Calculated properties

## Ba8As5F (space group I-4), electrons
r2SCAN+SOC results
remark: The undoped crystal's own electrons and holes change the coefficient by 10 μV/K or more up to 10¹⁸ per cm³ at 900 K, and the second set's often at heavier doping and lower temperature too. Those values hang on the gap, and on giving electrons and holes the same relaxation time. r2SCAN usually makes a gap too narrow. HSE06 gives these bands a gap of 1.40 eV
900 K Seebeck coefficient when doped to 1e+18 carriers per cubic centimeter: -583 μV/K
900 K Seebeck coefficient when doped to 1e+19 carriers per cubic centimeter: -396 μV/K
900 K Seebeck coefficient when doped to 1e+20 carriers per cubic centimeter: -213 μV/K
900 K Seebeck coefficient when doped to 1e+21 carriers per cubic centimeter: -81 μV/K